Simulation summary

Cl-covered Si(110), reaction GeCl2(g) + Cl* → GeCl3* (insertion in a surface bond) at a surface Si atom, 1.25 nm² cell
functional: r2SCAN+rVV10
remark: not checked against measurements; includes the strain of a crowded layer
adsorption energy before reaction (negative if bound): -0.42 eV
reaction energy (from the separated reactants to the product): 0.19 eV

hydroxylated α-cristobalite SiO2(101) surface with a single-silanol density of 4.9 OH/nm², etch step (*NH)3SiF + HCl(g) → (*NH)2SiClF + *NH2 (HCl breaking the Si-N back bond; NH in place of three of the site's O neighbours), 1.63 nm² cell
functional: ωB97M-V//r2SCAN+rVV10
remark: not checked against measurements
adsorption energy before reaction (negative if bound): -0.44 eV
reaction energy (from the separated reactants to the product): 0.18 eV
reaction energy (from the separated reactants to the product, at the best site found): -0.16 eV